Simulation summary

rev-vdW-DF2 predicts that the band of the rock of CH3 bonded to Ru and Si (the 2nd highest in wavenumber of 3 such; one mode per cell) at the reacting site after the step SiHMe3 → SiMe3* + H* on clean Ru(0001) (cell covering 1.0 square nanometres) (remark: not checked against measurements; the product may have lower forms) has a per-cell infrared absorption intensity for light polarized normal to the surface of 0.0 km/mol. r²SCAN+rVV10 gives tetragonal P42/nmc ZrO2 co-doped with Y on 6.25% of cation sites and Cl on 3.12% of anion sites (zero pressure, one Zr30Y2O62Cl2 SQS) an effective coordination number around Y of 7.2, a mean bond length of yttrium atoms of 2.293 Å, an effective coordination number around Zr of 6.2, a mean bond length of zirconium atoms of 2.142 Å, an effective coordination number around O of 3.2 and a mean bond length of oxygen atoms of 2.148 Å. optB86b-vdW on r²SCAN geometries gives interstitial Ir (Ir_i) diffusion in zirconium diboride (ZrB2) (P6/mmm) (remark: not checked against measurements; may not be converged with the cell's size) a dissolution energy of Ir at the rate-limiting saddle point (reference: bulk iridium) of 11.34 eV. r²SCAN+rVV10 gives the etch reaction ZrF4(s) + 3 CH3COOH(g) → ZrF(CH3COO)3(g) + 3 HF(g) of ZrF4(s) (C2/c) a net reaction energy per atom removed of 2.80 eV. one-shot HSE06 on r²SCAN+rVV10 orbitals and geometries predicts that a substrate-free ZrO2 film 8 cation layers thick, cut parallel to the (101) plane of the monoclinic P21/c crystal (surface loading of 3 H2O for every 42 Å² of each face) (remark: not checked against measurements; sensitive to the arrangement of H; the k-mesh can miss a band edge) has a mean IE of the two faces of 6.96 eV, a depth of the conduction band minimum below the vacuum level, averaged over both faces of 1.25 eV and a calculated VBM–CBM gap (counting any surface states) of 5.7 eV. r2SCAN predicts that Mg on Si's site next to interstitial Li in alpha-quartz SiO2 (P3221) (charge -1, atom: Mg with 4 O at 1.86 to 1.95 Å, part of the defect) has a net Bader charge on Mg in the ground state of 1.67 e. r²SCAN+rVV10 predicts that Li/Al co-substituted ZnO in the layered hexagonal phase, kept flat, with cation-site fractions of 25% and 25%, respectively (zero pressure, one Zn24Li12Al12O48 SQS) has an average Bader charge of Zn of 1.31 e, an average Bader charge of Li of 0.89 e, an average Bader charge of Al of 2.58 e and an average Bader charge of O of -1.52 e. PBEsol at r²SCAN's lattice predicts that a nearest-neighbor Mg_In–H_i pair in indium phosphide (InP) (0 charge state, C_3v configuration) (remark: the cell may be too small) has a defect bond length d_H-P from a single-k-point calculation in the 64-site supercell of 1.429 Å and a defect bond length d_Mg-H from a single-k-point calculation in the 64-site supercell of 2.086 Å.